[r2SCAN+rVV10] bare Ru(0001), reaction HfCp(NMe2)3 → C11H22HfN3* + H* (by C-H scission; HfCp(NMe2)3 = (cyclopentadienyl)tris(dimethylamido)hafnium) at a full inhibitor layer of trimethylamine (bound by NMe3 → C3H8N* + ½ H2; 3.2 per nm²), less one molecule per cell,, 1.57 nm² cell: atoms-in-molecules (AIM) charge of the reacting Ru atom at the transition state = 0.05 e, atoms-in-molecules (AIM) charge of the reacting C atom at the transition state = 0.26 e, atoms-in-molecules (AIM) charge of the reacting H atom at the transition state = -0.08 e